First-principles data

orthorhombic TaMoO4 (Cmmm) by r2SCAN+U → effective electron mass in the b direction 0.47 m_0, me* along c 0.63 m_0, electron mass parallel to the a-axis 6.6 m_0
orthorhombic Ti3Ga5 (Pmmm) by r2SCAN meta-GGA → E_f -0.48 eV per atom
CsAgFeF6 (Pnma) by r2SCAN+U → energy above the convex hull 0.0 meV/atom, crystallographic density Dx 4.64 g cm⁻³
orthorhombic Zr2CuAs (Amm2) by r2SCAN meta-GGA → average Bader charge of Zr 1.37 e, average Bader charge of Cu -1.14 e, average Bader charge of As -1.59 e
Tl2ReBr2Cl4 (I4/mmm) by r2SCAN+rVV10 shifted to the HSE06 gap → refractive index in the long-wavelength limit 2.15, clamped-ion dielectric permittivity ε(∞) 4.63, refractive index at 589 nm 2.26, birefringence in the long-wavelength limit 0.026, birefringence (λ = 589 nm) 0.046, Abbe number (νd) 12
ScCuAg (P4/nmm) by r2SCAN meta-GGA → bulk modulus 104 GPa
tetragonal LaY2ZrO (P4/mmm) by r2SCAN meta-GGA → real part ε1 of the complex permittivity for 633 nm light -7.1, imaginary permittivity ε″ at 633 nm 18
monoclinic RbPd2Cl8 (C2/m) by r2SCAN+rVV10 → atomic volume 23.8 Å^3/atom
BaGa2Ge2 (Cmcm) by r2SCAN meta-GGA → unscreened free-carrier plasma energy ħω_p 2.18 eV, lowest unscreened intraband plasma energy over electric-field directions 1.77 eV, lowest bulk plasmon energy 12.34 eV, solar absorptance αs (opaque) 48 %, visible transmittance T_vis at a film thickness of 10 nm 15 %, width of the hyperbolic frequency range 0.00 eV
trigonal V3OI7 (P3m1) by r2SCAN+U+rVV10 → shortest V–O bond length 1.97 Å, shortest V–I bond length 2.74 Å
monoclinic Ca5(BO3)3F (Cm) by r2SCAN shifted to the HSE06 gap → principal refractive index at 589 nm (axis inclined 15° to c) 1.64, real part of the refractive index for E ∥ b at 589 nm 1.67, index of refraction at 26° to the a-axis for a wavelength of 589 nm 1.68
monoclinic Sr3Ga2Al4 (C2/m) by r2SCAN meta-GGA → zz component of the Ga electric-field-gradient tensor in its principal axis system 4.79 ×10²¹ V/m², (Vxx − Vyy)/Vzz at the Ga site 0.29, absolute value of the nuclear quadrupole coupling constant of gallium 19.8 MHz, frequency of the uppermost Ga NQR line 10.0 MHz
monoclinic Li3Tl2Br5 (C2/m) by r2SCAN with spin–orbit coupling → spin-orbit-induced spin splitting in the valence band 0.00 meV, linear spin-splitting coefficient for holes 0.00 eV Å, spin splitting ΔCB 0.00 meV, linear spin-splitting coefficient of the conduction band 0.00 eV Å
orthorhombic Hf5Sn2 (Cmcm) by r2SCAN meta-GGA → unscreened free-carrier plasma energy ħω_p 2.96 eV, lowest unscreened intraband plasma energy over electric-field directions 1.49 eV, lowest bulk plasmon energy 16.32 eV, solar absorptance αs (opaque) 46 %, visible transmittance T_vis at a film thickness of 10 nm 25 %, width of the hyperbolic frequency range 0.00 eV
trigonal RhPt4Cu7 (P-3m1) by r2SCAN meta-GGA → magnitude of the spin contribution to the rhodium magnetic moment in the presence of SOC 0.55 μ_B, net spin moment μS from a spin-orbit calculation 0.67 μB per formula unit
tetragonal Sr2Sc2Sn2O (I4/mmm) by r2SCAN meta-GGA → calculated energy gap 0.00 eV